Calculated properties

An O atom (neighbours Ga at 1.80 Å (which has 4 O), Zn at 1.96 Å (4 O), Zn at 1.96 Å (4 O)) in a-InGaZnO (In:Ga:Zn = 1:1:2) (non-defective cell, melt-quench realization 2) was studied in r2SCAN ΔSCF (remark: not checked against measurements; a learned potential made the glass), where its core-level O 1s binding-energy shift (relative to its element's mean in the defect-free film) equals -0.03 eV.
Within r2SCAN ΔSCF on r2SCAN+rVV10 geometries, an O atom (in C6H15O3Si; bonded to C and Si; one of 2 alike) of reacted Si(OEt)4 (split into C6H15O3Si (on Ir and O) and C2H5O (on Ir)) on Ir(111), with a quarter layer of O in fcc hollows (2×2) (coverage 0.98 per nm²) (remark: not checked against measurements; other products may be lower) is found to have a core-level O 1s binding-energy shift (relative to O bonded to C and Si in gaseous Si(OEt)4, after adding the adsorbate-free surface's work function) of -0.47 eV, an initial-state part of the O 1s shift (relative to O bonded to C and Si in gaseous Si(OEt)4, after adding the adsorbate-free surface's work function) of 1.16 eV and a final-state (screening) part of the O 1s shift (relative to O bonded to C and Si in gaseous Si(OEt)4, after adding the adsorbate-free surface's work function) of -1.63 eV.